Simulation summary

Within r²SCAN, an O atom (bonded to 3 Ga and 1 Zn at 1.86 to 2.09 Å) in amorphous In-Ga-Zn-O (In:Ga:Zn = 1:3:2) (pristine structure from quench run 5) (remark: such values missed their lab check; a learned potential made the glass) is found to have a ¹⁷O quadrupole coupling constant (C_Q) of -2.07 MHz and an EFG tensor asymmetry of 0.88.
An O atom (bonded to 3 Ga; 2.87 Å from the defect) at interstitial H (charge -1; as a hydroxyl; nearest metals Ga at 2.4 Å, Zn at 2.6 Å, Ga at 2.6 Å, Ga at 2.6 Å and In at 2.9 Å) in amorphous In-Ga-Zn-O (In:Ga:Zn = 2:1:1) was studied in r²SCAN (remark: such values missed their lab check; a learned potential made the glass; the structure isn't a minimum in HSE06; metals trap two of the electrons, and in HSE06 such forms are almost never as stable as charge +1; includes a lasting rearrangement of the glass), where its ¹⁷O quadrupole coupling constant (C_Q) equals 4.79 MHz and its EFG tensor asymmetry equals 0.53.
Within LAK on r2SCAN geometries, an O atom (bonded to 1 In and 2 Zn; 3.97 Å from the defect) at interstitial H (charge +1; as a hydroxyl; nearest metals Zn at 2.4 Å, Zn at 2.6 Å, Zn at 2.9 Å, In at 2.9 Å and In at 3.4 Å) in amorphous In-Ga-Zn-O (In:Ga:Zn = 1:1:2) (remark: such values missed their lab check; a learned potential made the glass) is found to have a ¹⁷O quadrupole coupling constant (C_Q) of 4.70 MHz.
An O atom (bonded to 2 In and 1 Zn; 3.58 Å from the defect) at interstitial H (charge -1; as a hydroxyl; nearest metals Ga at 2.3 Å, Ga at 2.8 Å, In at 2.9 Å, Zn at 2.9 Å and In at 3.3 Å) in amorphous In-Ga-Zn-O (In:Ga:Zn = 2:2:1) was studied in r²SCAN (remark: such values missed their lab check; a learned potential made the glass; metals trap two of the electrons, and in HSE06 such forms are almost never as stable as charge +1; includes a lasting rearrangement of the glass), where its ¹⁷O quadrupole coupling constant (C_Q) equals 5.80 MHz and its EFG tensor asymmetry equals 0.34.
An O atom (bonded to 2 In and 2 Zn; 3.13 Å from the defect) at an O vacancy (charge +2; the missing O was bonded to 3 In and 1 Zn; nearest metals In at 2.4 Å, In at 2.4 Å, In at 2.5 Å, Zn at 2.5 Å and Zn at 3.2 Å) in amorphous In-Ga-Zn-O (In:Ga:Zn = 4:1:1) was studied in r²SCAN (remark: such values missed their lab check; a learned potential made the glass), where its ¹⁷O quadrupole coupling constant (C_Q) equals 2.63 MHz and its EFG tensor asymmetry equals 0.79.
Within r²SCAN, an O atom (bonded to 4 In at 2.09 to 2.32 Å) (the higher in coupling of 2 such) in amorphous In2O3 (defect-free, quenched sample 2) (remark: such values missed their lab check; a learned potential made the glass) is found to have a ¹⁷O quadrupole coupling constant (C_Q) of -1.97 MHz and an EFG tensor asymmetry of 0.71.
An O atom (bonded to 4 In at 2.12 to 2.24 Å) in amorphous In-Ga-Zn oxide (In:Ga:Zn = 10:1:1) (defect-free, quenched sample 1) was studied in r2SCAN with semicore states (remark: such values missed their lab check; a learned potential made the glass), where its ¹⁷O quadrupole coupling constant (C_Q) equals -1.71 MHz.
Within r²SCAN, an O atom (bonded to 2 In, 1 Ga and 1 Zn at 1.89 to 2.29 Å) in amorphous In-Ga-Zn oxide (In:Ga:Zn = 3:1:1) (defect-free, quenched sample 4) (remark: such values missed their lab check; a learned potential made the glass) is found to have a ¹⁷O quadrupole coupling constant (C_Q) of 2.44 MHz and an EFG tensor asymmetry of 0.56.
Within LAK on r2SCAN geometries, an O atom (bonded to 2 In and 1 Zn; 3.96 Å from the defect) at interstitial H (charge +1; as a hydroxyl; nearest metals In at 2.5 Å, In at 2.6 Å, In at 2.7 Å, In at 2.9 Å and In at 3.0 Å) in a-In-Zn-O (cation ratio In:Zn = 5:1) (remark: such values missed their lab check; a learned potential made the glass; the sign means little, as η is near 1) is found to have a ¹⁷O quadrupole coupling constant (C_Q) of -3.77 MHz.
Within r2SCAN with semicore states, an O atom (bonded to 2 In, 1 Ga and 1 Zn at 1.94 to 2.19 Å) in amorphous InGaZnO4 (pristine structure from quench run 5) (remark: such values missed their lab check; a learned potential made the glass) is found to have a ¹⁷O quadrupole coupling constant (C_Q) of 2.10 MHz.
Within LAK on r2SCAN geometries, an O atom (bonded to 3 Ga and 1 Zn; 2.75 Å from the defect) at an O vacancy (charge +2; the missing O was bonded to 2 Ga and 2 Zn; nearest metals Ga at 2.2 Å, Ga at 2.4 Å, Zn at 2.5 Å, Zn at 2.7 Å and Ga at 3.0 Å) in amorphous Ga-Zn oxide (Ga:Zn = 5:1) (remark: such values missed their lab check; a learned potential made the glass; includes a lasting rearrangement of the glass; the sign means little, as η is near 1) is found to have a ¹⁷O quadrupole coupling constant (C_Q) of 1.23 MHz.
An O atom (bonded to 1 In, 1 Ga and 2 Zn at 1.89 to 2.21 Å) in amorphous In-Ga-Zn-O (In:Ga:Zn = 2:1:2) (pristine structure from quench run 2) was studied in r²SCAN (remark: such values missed their lab check; a learned potential made the glass), where its ¹⁷O quadrupole coupling constant (C_Q) equals 2.15 MHz and its EFG tensor asymmetry equals 0.47.
An O atom (bonded to 1 In, 1 Ga and 1 Zn at 1.89 to 2.10 Å) (the lower in coupling of 2 such) in amorphous In-Ga-Zn-O (In:Ga:Zn = 3:1:2) (pristine structure from quench run 5) was studied in r²SCAN (remark: such values missed their lab check; a learned potential made the glass), where its ¹⁷O quadrupole coupling constant (C_Q) equals -4.24 MHz and its EFG tensor asymmetry equals 0.34.
Within r²SCAN, an O atom (bonded to 1 Ga and 2 Zn at 1.84 to 1.95 Å) in amorphous In-Ga-Zn-O (In:Ga:Zn = 1:1:4) (pristine structure from quench run 3) (remark: such values missed their lab check; a learned potential made the glass) is found to have a ¹⁷O quadrupole coupling constant (C_Q) of 4.71 MHz and an EFG tensor asymmetry of 0.79.
An O atom (bonded to 3 Zn; 3.62 Å from the defect) at an O vacancy holding one H (charge +1; as H on metal; the missing O was bonded to 2 In and 1 Zn; nearest metals Zn at 1.9 Å, In at 1.9 Å, In at 2.1 Å, Zn at 3.4 Å and Zn at 3.5 Å) in a-In-Zn-O (cation ratio In:Zn = 1:1) was studied in LAK on r2SCAN geometries (remark: such values missed their lab check; a learned potential made the glass), where its ¹⁷O quadrupole coupling constant (C_Q) equals 4.17 MHz.
An O atom (bonded to 3 In and 1 Zn; 3.36 Å from the defect) at interstitial H (charge -1; as H on metal; nearest metals In at 1.8 Å, In at 2.3 Å, In at 2.4 Å, Zn at 2.7 Å and In at 3.4 Å) in amorphous In-Ga-Zn-O (In:Ga:Zn = 5:1:3) was studied in HSE06 on r2SCAN geometries (remark: such values missed their lab check; a learned potential made the glass; usually not the lowest form at this charge; includes a lasting rearrangement of the glass), where its ¹⁷O quadrupole coupling constant (C_Q) equals 2.79 MHz.
An O atom (bonded to 1 In and 3 Zn; 2.83 Å from the defect) at an O vacancy holding one H (charge -1; as H on metal; the missing O was bonded to 2 In and 2 Zn; nearest metals In at 1.6 Å, In at 1.9 Å, In at 2.5 Å, Zn at 2.5 Å and Zn at 2.8 Å) in amorphous In-Ga-Zn-O (In:Ga:Zn = 5:1:6) was studied in r²SCAN (remark: such values missed their lab check; a learned potential made the glass; it may ionize in a larger cell; metals trap two of the electrons, and in HSE06 such forms are almost never as stable as charge +1; includes a lasting rearrangement of the glass), where its ¹⁷O quadrupole coupling constant (C_Q) equals 1.50 MHz and its EFG tensor asymmetry equals 0.72.
Within LAK on r2SCAN geometries, an O atom (bonded to 1 In, 1 Ga and 2 Zn at 1.96 to 2.21 Å) in amorphous In-Ga-Zn-O (In:Ga:Zn = 2:3:1) (pristine structure from quench run 2) (remark: such values missed their lab check; a learned potential made the glass) is found to have a ¹⁷O quadrupole coupling constant (C_Q) of -2.11 MHz.
Within r²SCAN, an O atom (bonded to 2 In and 2 Zn at 1.97 to 2.21 Å) in amorphous In-Zn oxide (In:Zn = 1:3) (defect-free, quenched sample 2) (remark: such values missed their lab check; a learned potential made the glass; the sign means little, as η is near 1) is found to have a ¹⁷O quadrupole coupling constant (C_Q) of 2.55 MHz and an EFG tensor asymmetry of 0.93.
Within LAK on r2SCAN geometries, an O atom (bonded to 2 In and 1 Ga; 3.42 Å from the defect) at an O vacancy holding two H (charge +2; as one H on metal and a hydroxyl; the missing O was bonded to 1 In and 2 Ga; nearest metals Ga at 1.7 Å, Ga at 2.2 Å, In at 2.4 Å, In at 3.2 Å and Ga at 3.4 Å) in a-In-Ga-O (cation ratio In:Ga = 3:1) (remark: such values missed their lab check; a learned potential made the glass; includes a lasting rearrangement of the glass) is found to have a ¹⁷O quadrupole coupling constant (C_Q) of 5.05 MHz.
An O atom (bonded to 3 Ga at 1.85 to 1.96 Å) in amorphous In-Ga oxide (In:Ga = 1:2) (defect-free, quenched sample 2) was studied in LAK on r2SCAN geometries (remark: such values missed their lab check; a learned potential made the glass), where its ¹⁷O quadrupole coupling constant (C_Q) equals 4.62 MHz.
Within HSE06 on r2SCAN geometries, an O atom (bonded to 1 In and 2 Ga at 1.90 to 2.24 Å) in amorphous In-Ga oxide (In:Ga = 1:1) (defect-free, quenched sample 1) (remark: such values missed their lab check; a learned potential made the glass) is found to have a ¹⁷O quadrupole coupling constant (C_Q) of 6.05 MHz.
Within HSE06 on r2SCAN geometries, an O atom (bonded to 2 Ga and 2 Zn at 1.88 to 2.23 Å) in a-Ga-Zn-O (cation ratio Ga:Zn = 2:1) (pristine structure from quench run 1) (remark: such values missed their lab check; a learned potential made the glass) is found to have a ¹⁷O quadrupole coupling constant (C_Q) of -3.08 MHz.
Within HSE06 on r2SCAN geometries, an O atom (bonded to 4 Zn; 2.95 Å from the defect) at interstitial H (charge +1; as a hydroxyl; nearest metals Zn at 2.3 Å, Zn at 2.4 Å, Zn at 2.4 Å, Zn at 2.5 Å and Zn at 2.9 Å) in a-In-Zn-O (cation ratio In:Zn = 1:5) (remark: such values missed their lab check; a learned potential made the glass; includes a lasting rearrangement of the glass) is found to have a ¹⁷O quadrupole coupling constant (C_Q) of 2.58 MHz.
Within LAK on r2SCAN geometries, an O atom (bonded to 3 Ga; 3.59 Å from the defect) at an O vacancy holding two H (charge +2; as one H on metal and a hydroxyl; the missing O was bonded to 3 Ga; nearest metals Ga at 1.8 Å, Ga at 1.9 Å, Ga at 2.2 Å, Ga at 2.8 Å and Ga at 2.9 Å) in amorphous Ga2O3 (remark: such values missed their lab check; a learned potential made the glass) is found to have a ¹⁷O quadrupole coupling constant (C_Q) of -3.09 MHz.
Within LAK on r2SCAN geometries, an O atom (bonded to 2 In and 2 Zn at 1.97 to 2.20 Å) (the lower in coupling of 2 such) in amorphous In-Zn oxide (In:Zn = 1:2) (defect-free, quenched sample 1) (remark: such values missed their lab check; a learned potential made the glass) is found to have a ¹⁷O quadrupole coupling constant (C_Q) of 1.12 MHz.